DFT results

SevenNet-0 (machine-learned potential) predicts that CoPdNi [No. 156] has a lowest optical phonon at the zone centre (negative if imaginary) of 73.31 cm⁻¹.
GGA-PBE predicts that Hf2N2S [P63/mmc] has a lowest optical phonon at the zone centre (negative if imaginary) of 51.21 cm⁻¹.
vdW-DF-C09 gives SiGe [P63/mmc] a lowest optical phonon at the zone centre (negative if imaginary) of 130.9 cm⁻¹.
MACE-MPA-0 (machine-learned potential) predicts that NiAg11Sn3Sb [No. 6] has a lowest optical phonon at the zone centre (negative if imaginary) of 33.09 cm⁻¹.